Simulation summary

Calculations on a C atom (in C4H10AlO; bonded to H, O and 2 C) of reacted AlMe2(OiPr) (split into C4H10AlClO (with Cl from the slab, with no bond to the surface) and CH3 (on Si)) on fully Cl-covered Si(111) (one terminal Cl per top Si) (areal coverage of 0.87 per square nanometer) with r2SCAN ΔSCF on r2SCAN+rVV10 geometries (remark: not checked against measurements; other products may be lower) yield a core-level C 1s binding-energy shift (relative to C bonded to H, O and 2 C in gaseous AlMe2(OiPr)) of -0.72 eV, an initial-state part of the C 1s shift (relative to C bonded to H, O and 2 C in gaseous AlMe2(OiPr)) of 0.38 eV and a final-state (screening) part of the C 1s shift (relative to C bonded to H, O and 2 C in gaseous AlMe2(OiPr)) of -1.10 eV.

With PBEsol on HSE06 geometries, we obtain for a nearest-neighbor Cd_{Ga}–Mg_{Ga} pair in wurtzite GaN (space group P63mc) (charge -1, spin 1/2, about Cs symmetry, nucleus: N with 3 Ga at 1.90 to 1.93 Å and 1 Cd at 2.15 Å, 3.49 Å from the atom with the most spin, mean of 2 alike) an isotropic ¹⁴N hyperfine coupling a of 1.98 MHz, an axial ¹⁴N hyperfine coupling b (A∥ = a + 2b) of 3.53 MHz, a quadrupole coupling eQVzz/h of ¹⁴N of -0.61 MHz and a net spin on the atom (in its Voronoi cell) of 0.070 electrons.

Calculations on oxygen vacancy in amorphous indium–gallium–zinc oxide (In:Ga:Zn atomic ratio 3:1:2) (168-atom supercell, sample 2) with r2SCAN + transition-state theory (remark: a learned potential made the glass; not checked against measurements) yield a log10 of the diffusivity's Arrhenius prefactor in cm²/s (charge +2, 100 to 400 °C) of -2.4.

With r2SCAN on HSE06 geometries, we obtain for Tc_{Si} in beta-Si3N4 (charge +2, spin 1/2, about Cs symmetry, nucleus: N with 2 Si at 1.78 to 1.81 Å and 1 Tc at 1.82 Å, 1.82 Å from the atom with the most spin, mean of 2 alike) a quadrupole coupling eQVzz/h of ¹⁴N of 0.82 MHz and a net spin on the atom (in its Voronoi cell) of 0.010 electrons.

Calculations on the band of the torsion of OH bonded to B (mixed with the skeletal bend at B bonded to three O; the lower in wavenumber of 2 such; 2 modes per cell) at the reacting site before the step B-O-H* + Hf(NMe2)4 → B-O-Hf(NMe2)3* + HNMe2 (earlier: BCl3 binds at O-H and loses Cl as HCl, then H2O replaces the grafted group's Cl with OH, releasing HCl (twice)) on α-cristobalite SiO2(101) with a single-silanol density of 4.9 nm⁻² (cell covering 1.6 square nanometres) with r2SCAN+rVV10 (remark: such values missed their lab check in r2SCAN+rVV10; less sure, as it couples to atoms that were held) yield a harmonic wavenumber of the band's lowest mode of 491 cm-1, a harmonic wavenumber of the band's highest mode of 511 cm-1, a harmonic wavenumber (as seen by a field normal to the surface) of 498 cm-1 and a harmonic wavenumber (as seen by a field parallel to the surface) of 506 cm-1.

With rev-vdW-DF2//r2SCAN+rVV10, we obtain for the etch step (*Ge)2(*GeH)Ge(OH) + H2O(g) + NH3(g) → (*Ge)(*GeH)Ge(OH)2 + *GeH + NH3(g) (H2O breaking the Ge-Ge back bond, with NH3 as the proton's relay) on Ge(100)-(2×1), with one H on each dimer atom (1.28 nm² cell) (remark: not checked against measurements) a co-adsorption energy of both molecules before reaction (negative if bound) of -1.02 eV, a reaction energy (from the separated reactants to the separated products) of 0.43 eV, a reaction energy (from the separated reactants to the adsorbed products, before desorption) of 0.06 eV and a desorption energy of the gaseous product of 0.37 eV.

Calculations on the reaction Rh(cod)(Cp)* → Rh(cyclo[CH2CH2CHCHCH2CHCHCH])(Cp)* + H* on Rh(211) precovered with 11.2 H per nm² (1.78 nm² cell, cod: 1,5-cyclooctadiene) with harmonic transition-state theory on rev-vdW-DF2 (remark: this method missed its lab check on clean surfaces' barriers; the barrier may be too high, as the path starts above the reactants' lowest state; may be too fast, as any rise to the separated fragments isn't counted) yield a log10 of the reaction probability per collision from the gas (300 °C, if the layer doesn't block it) of 0.0.

With r2SCAN, we obtain for Hf-doped InAs (F-43m, 5.6×10²⁰ cm⁻³, 3.12% of In sites substituted) (periodic doping with neutral atoms, cell held at the pristine r2SCAN+rVV10 size and shape) (remark: not checked against measurements; dopant states pin the Fermi level, so the carrier count is an estimate) a change from spin-orbit coupling in the Fermi level's depth in the band (undoped host with as many electrons in rigid bands) of -0.001 eV.

With LAK on r2SCAN geometries, we obtain for InP (F-43m) with F on 3.12% of the P sites (6.1×10²⁰ cm⁻³) (periodic array of neutral dopants, at the undoped r2SCAN+rVV10 lattice, site symmetry mm2, no spin-orbit coupling) (remark: not checked against measurements; another form is close in energy, and other methods may prefer it) a shift on doping of the lowest level into which the conduction band edge splits of -2.081 eV, a spectral weight of the lowest level into which the conduction band edge splits of 7 %, a shift on doping of the second-lowest level into which the conduction band edge splits of 0.121 eV and a spectral weight of the second-lowest level into which the conduction band edge splits of 81 %.

With LDA on r2SCAN+rVV10 geometries, we obtain for a free-standing (100) film of 6 cation layers cut from non-polar orthorhombic (Pbcn) Hf0.5Zr0.5O2 (indexed on a 4.9 × 5.7 × 5.2 Å cell, Hf and Zr in alternate planes, with 1 × (O replaced by NH) on each face per 30 Å² cell) (remark: not checked against measurements) an energy of the crystal that it was cut from relative to the bulk monoclinic (P21/c) phase of 194.4 meV per cation.

With HSE06 on r2SCAN geometries, we obtain for a Zn atom (bonded to 4 O; 2.71 Å from the defect) at an O vacancy holding one H (charge -1; as H on metal; the missing O was bonded to 2 In and 2 Zn; nearest metals Zn at 1.9 Å, In at 2.1 Å, In at 2.3 Å, Zn at 2.7 Å and Zn at 3.2 Å) in amorphous ternary oxide containing indium and zinc in a mole ratio of 1 to 2 (remark: such values missed their lab check; a learned potential made the glass; it may ionize in a larger cell; metals trap two of the electrons, and in HSE06 such forms are almost never as stable as charge +1) a quadrupole coupling C_Q of ⁶⁷Zn of 25.5 MHz.

Calculations on a C atom (in C2H5O; bonded to 3 H and C) of the adsorbed product of the step OH* + EtOH → OEt* + H2O on hydroxylated (111) surface of bixbyite-type In2O3 with a bridging OH coverage of 3.4 nm⁻² (areal coverage of 0.56 per square nanometer) with r2SCAN on r2SCAN+rVV10 geometries (remark: the product may have lower forms) yield a Bader charge of C (ground state) of 0.02 e, a Bader charge of C (with the core hole, counting its charge) of -1.10 e and an adsorbate's gain of Bader electrons with the core hole (which overstates the charge transfer) of 0.14.

Calculations on C_{Al} in α-Al2O3 (total spin moment of 2 μB in the +3 charge state and 1 μB in the +2 charge state) with HISS (remark: such values missed their lab check) yield a vertical emission energy if radiative (electron capture at charge +3) of 7.06 eV and a vertical photoionization energy (hole release from charge +3) of 2.39 eV.

With DD-PBE0, we obtain for an O vacancy in amorphous In-Nb oxide (In:Nb = 5:1) (Fermi level at the conduction band minimum, against ½O2) (remark: a learned potential made the glass; not checked against measurements; single trapped electrons weren't searched, and may be lower in hybrids) a standard deviation over sites of the formation energy (charge +2) of 0.42 eV.

With r2SCAN, we obtain for an In atom (bonded to 5 O; 3.62 Å from the defect) at an O vacancy holding one H (charge +1; as H on metal; the missing O was bonded to 1 In, 1 Ga and 1 Zn; nearest metals Ga at 1.7 Å, Zn at 1.8 Å, In at 2.3 Å, Zn at 3.4 Å and In at 3.5 Å) in non-crystalline In–Ga–Zn oxide with [In]:[Ga]:[Zn] = 5:1:3 (remark: such values missed their lab check, which had only other elements; a learned potential made the glass; the sign means little, as η is near 1) a quadrupole coupling C_Q of ¹¹⁵In of -326 MHz and a field-gradient asymmetry η of 0.93.

With r2SCAN+rVV10, we obtain for F_{Sb} in ordered AlSb0.5As0.5 (space group P-4m2) (ordered phase of the alloy) a Bader charge of the F atom (defect charge +2) of -0.97 e and a Bader charge of the F atom (defect charge 0) of -1.00 e.

With r2SCAN, we obtain for an O atom (bonded to 4 In; 2.94 Å from the defect) at interstitial H (charge -1; as a hydroxyl; nearest metals In at 2.6 Å, In at 2.6 Å, In at 3.0 Å, In at 3.0 Å and Ga at 3.2 Å) in amorphous ternary oxide containing indium and gallium in a mole ratio of 3 to 1 (remark: not checked against measurements; a learned potential made the glass; it may ionize in a larger cell; metals trap two of the electrons, and in HSE06 such forms are almost never as stable as charge +1; includes a lasting rearrangement of the glass; without the cell's charged background, about 0.2 eV higher per unit of positive charge; with the core hole its sign may differ) an initial-state O 1s binding-energy shift (relative to its element's mean in the defect-free film) of -0.45 eV and an initial-state O 1s binding-energy shift (relative to the same atom without the defect) of -0.15 eV.

Calculations on the reaction Ir(CH2CHCH2)3* → Ir(CH2CHCH2)2(CH2CHCH)* + H* on Ir(111) precovered with 5.6 CO per nm² (1.61 nm² cell) with harmonic transition-state theory on RPBE//rev-vdW-DF2 (remark: the barrier may be too high, as the path starts above the reactants' lowest state; may be too fast, as any rise to the separated fragments isn't counted; the reactant is unbound in this method, so this means little) yield a log10 of the forward rate constant in s⁻¹ (200 °C) of 2.7, a log10 of the forward rate constant in s⁻¹ (300 °C) of 4.5 and a log10 of the forward rate constant in s⁻¹ (400 °C) of 5.7.

With HSE06, we obtain for a near-interface O interstitial at Al2SiO5 on GaN(0001) (0.4 Å into the amorphous Al2SiO5 from interface 2, the N face, (000-1), of GaN against Al2SiO5, bonded to 1 H + 1 N at charge 0, bonded to 2 Al at charge -2) (remark: one site in one model; a metastable level; includes a wider rearrangement of the stack; the defect moves or rebonds away from this site; this method missed its lab check) a transition level above valence band of GaN (0/-1) of 0.82 eV, a transition level below conduction band of GaN (0/-1) of 2.39 eV, a transition level above valence band of amorphous Al2SiO5 (0/-1) of 1.76 eV, a transition level below conduction band of amorphous Al2SiO5 (0/-1) of 3.95 eV, a transition level above valence band of GaN (-1/-2) of 0.53 eV and a transition level below conduction band of GaN (-1/-2) of 2.68 eV.

With ωB97M-V/SMD//B3LYP-D4, we obtain for Si–N bond cleavage in the silicon nitride cluster model Si(NH2)2(OH)-N(SiH3)2 by HF with HCl in aqueous solution (microsolvated by 3 additional H2O, c(preassociated etchant) = 1 mol/L, associative path) (remark: this method missed its lab check) a Gibbs energy of the reactant complex relative to the separated reactants (25 °C) of -27.4 kJ/mol, a Gibbs energy of the first transition state relative to the separated reactants (Si-F forms and H transfer, 25 °C) of -9.0 kJ/mol, a Gibbs energy of the first intermediate relative to the separated reactants (adduct, 25 °C) of -40.4 kJ/mol, a Gibbs energy of the second intermediate relative to the separated reactants (adduct, 25 °C) of -99.6 kJ/mol, a Gibbs energy of the third transition state relative to the separated reactants (Si-O forms, 25 °C) of -89.4 kJ/mol and a Gibbs energy of the third intermediate relative to the separated reactants (adduct, 25 °C) of -106.7 kJ/mol.

Calculations on gaseous AlCl2(OH2) (name: aquadichloroaluminium) with G0W0@ωB97X-D3(BJ)//ωB97X-D3(BJ) (remark: not checked against measurements) yield a binding energy of occupied level 13 (counted from the highest, with levels of like energy grouped) of 24.5 eV and a binding energy of occupied level 14 (counted from the highest, with levels of like energy grouped) of 35.1 eV.

With r2SCAN-D4/SMD//B3LYP-D4, we obtain for the Si–H bond-breaking reaction of the model silicon cluster Si(SiH3)3-H with water in the aqueous phase (pure water, 4 explicit water molecules added, via the associative pathway) (remark: this method missed its lab check) a Gibbs energy barrier at 25 °C (largest rise from the reactants or any minimum reached first) of 111.1 kJ/mol and a log10 of the Eyring rate per bond in s⁻¹ (25 °C, in pure water) of -6.7.

With LAK on r2SCAN geometries, we obtain for an In atom (bonded to 6 O at 2.13 to 2.23 Å) in non-crystalline In–Ga–Zn oxide with [In]:[Ga]:[Zn] = 10:1:1 (defect-free quenched configuration #6) (remark: such values missed their lab check, which had only other elements; a learned potential made the glass; the sign means little, as η is near 1) a quadrupole coupling C_Q of ¹¹⁵In of 89 MHz.

With ωB97M-V//ωB97X-D3(BJ), we obtain for the gas-phase dissociation SbCl2(NEt2)⁻ → SbCl2⁻ + NEt2 (remark: not checked against measurements; a ground state's spin is unsure) a dissociation energy at 0 K of 1.97 eV.

Calculations on Cd_{Sn} in rutile SnO2 (space group P42/mnm) (charge-state-specific ground-state geometry) with DD-r2SCAN (remark: the supercell may bias an open shell's anisotropy; not checked against measurements) yield a slope of the formation energy with tensile biaxial strain in the (001) plane (charge 0) of -39 meV/% and a slope of the formation energy with tensile strain under uniaxial stress along [100] (charge 0) of -8 meV/%.

Calculations on the product complex of the gas-phase abstraction Al(CH3CH(CH3)O)(CH3)2 + NH2 → Al(CH3C(CH3)O)(CH3)2 + NH3 (doublet state) with PW6B95-D3(BJ)//ωB97X-D3(BJ) (remark: not checked against measurements) yield an enthalpy at 298 K relative to the separated reactants of -171.8 kJ/mol.

With HSE06, we obtain for a Ge vacancy near the SiO2/Si0.5Ge0.5(001) interface (Si0.5Ge0.5 strained to Si) (9.1 Å deep in Si0.5Ge0.5 from interface 2, site coordinated by 2 Ge and 2 Si) (remark: one site in one model; one charge is only metastable; this method missed its lab check) a transition level above valence band of Si0.5Ge0.5 (+1/0) of -0.35 eV, a transition level below conduction band of Si0.5Ge0.5 (+1/0) of 1.09 eV, a transition level above valence band of amorphous SiO2 (+1/0) of 4.35 eV, a transition level below conduction band of amorphous SiO2 (+1/0) of 3.12 eV, a transition level above valence band of Si0.5Ge0.5 (-3/-4) of 1.29 eV and a transition level below conduction band of Si0.5Ge0.5 (-3/-4) of -0.56 eV.

Calculations on NH2NH adsorbed on Ru(0001) with a precoverage of 9.8 CO nm⁻² (1.02 nm² of surface per periodic cell) with rev-vdW-DF2 yield a shortest bond from adsorbate N to surface Ru of 2.09 Å, a N-H bond length within the adsorbate of 1.03 Å and a N-N bond length within the adsorbate of 1.45 Å.

Calculations on Rh migration by the interstitial mechanism in W (space group Pm-3n) with optB86b-vdW on r2SCAN geometries (remark: the same calculation in r2SCAN missed its lab check) yield an energy of the highest saddle above the substitutional guest of 6.95 eV.

With HSE06 ΔSCF on r2SCAN geometries, we obtain for a nearest-neighbor S_{O}–Sc_{Hf} pair in m-HfO2 (charge +3, on the O site with 3 Hf at 2.04 to 2.14 Å, atom: O with 1 S at 1.64 Å, 2 Hf at 2.15 to 2.32 Å and 1 Sc at 2.39 Å, 1.6 Å from the defect) (remark: such values missed their lab check) a core-level O 1s binding-energy shift (relative to the same site in the perfect crystal) of 2.58 eV and a core-level O 1s binding-energy shift (relative to the mean over O's sites in the perfect crystal) of 2.32 eV.

With r2SCAN on HSE06 geometries, we obtain for a nearest-neighbor Ca_{Y}–F_{O} pair in bixbyite Y2O3 (charge +1, spin 1/2, on the Y site with 6 O at a mean 2.28 Å, about C1 symmetry, nucleus: O with 4 Y at 2.24 to 2.34 Å, 2.84 Å from the atom with the most spin) (remark: the sign means little, as η is near 1) a quadrupole coupling eQVzz/h of ¹⁷O of -1.39 MHz.

Calculations on a nearest-neighbor Ca_{Al}–Zn_{Al} pair in wurtzite AlN (charge +1, spin 3/2, about Cs symmetry, nucleus: N with 2 Al at 1.86 Å, 1 Zn at 2.07 Å and 1 Ca at 2.19 Å, 3.74 Å from the atom with the most spin) with PBEsol on HSE06 geometries (remark: a state with opposed spins is lower; the ground state is unsure) yield an isotropic ¹⁴N hyperfine coupling a of 4.78 MHz, an axial ¹⁴N hyperfine coupling b (A∥ = a + 2b) of 6.43 MHz, a quadrupole coupling eQVzz/h of ¹⁴N of 3.30 MHz and a net spin on the atom (in its Voronoi cell) of 0.580 electrons.